First-principles data

AgMg2GaTe4 (space group I-42m)
functional: DFT (r2SCAN)
lattice thermal conductivity along a at 300 K by the Boltzmann equation in r2SCAN: 2.72 W/(m K)
lattice thermal conductivity along b at 300 K by the Boltzmann equation in r2SCAN: 2.72 W/(m K)
lattice thermal conductivity along c at 300 K by the Boltzmann equation in r2SCAN: 2.70 W/(m K)
free path beyond which half of the heat is carried at 300 K by the Boltzmann equation in r2SCAN: 100.5 nm
mean lattice thermal conductivity with one isotope of each element at 300 K by the Boltzmann equation in r2SCAN: 2.75 W/(m K)
share of the heat-carrying phonons' scattering that is by four-phonon collisions at 300 K by the Boltzmann equation in r2SCAN: 22.8 %

LiGd4CuO8 (space group Cmmm)
functional: DFT (r2SCAN)
remark: without scattering by spins
lattice thermal conductivity along a at 300 K by the Boltzmann equation in r2SCAN: 5.02 W/(m K)
lattice thermal conductivity along b at 300 K by the Boltzmann equation in r2SCAN: 3.32 W/(m K)
lattice thermal conductivity along c at 300 K by the Boltzmann equation in r2SCAN: 4.95 W/(m K)
mean lattice thermal conductivity with one isotope of each element at 300 K by the Boltzmann equation in r2SCAN: 4.46 W/(m K)
lattice thermal conductivity in its best direction at 300 K by the Boltzmann equation in r2SCAN: 5.02 W/(m K)

alpha-Al4SiC4
functional: DFT (r2SCAN)
lattice thermal conductivity along a at 300 K by the Boltzmann equation in r2SCAN: 32.34 W/(m K)
lattice thermal conductivity along b at 300 K by the Boltzmann equation in r2SCAN: 32.34 W/(m K)
lattice thermal conductivity along c at 300 K by the Boltzmann equation in r2SCAN: 20.25 W/(m K)
free path beyond which half of the heat is carried at 300 K by the Boltzmann equation in r2SCAN: 46.5 nm
mean lattice thermal conductivity with one isotope of each element at 300 K by the Boltzmann equation in r2SCAN: 28.55 W/(m K)
share of the heat-carrying phonons' scattering that is by four-phonon collisions at 300 K by the Boltzmann equation in r2SCAN: 3.2 %

BaIn2Te2S2 (space group Cccm)
functional: DFT (r2SCAN)
lattice thermal conductivity along a at 300 K by the Boltzmann equation in r2SCAN: 1.84 W/(m K)
lattice thermal conductivity along b at 300 K by the Boltzmann equation in r2SCAN: 0.84 W/(m K)
lattice thermal conductivity along c at 300 K by the Boltzmann equation in r2SCAN: 0.73 W/(m K)
free path beyond which half of the heat is carried at 300 K by the Boltzmann equation in r2SCAN: 14.9 nm
mean lattice thermal conductivity with one isotope of each element at 300 K by the Boltzmann equation in r2SCAN: 1.14 W/(m K)
share of the heat-carrying phonons' scattering that is by four-phonon collisions at 300 K by the Boltzmann equation in r2SCAN: 13.3 %